formula	space group	case	theory	remark	calculated E_g [eV]	measured
orthorhombic CsTmCdTe3	Cmcm	on the r2SCAN+rVV10 structure	CAM-B3LYP	4f levels left out	4.74	band gap 2.01 eV (orthorhombic)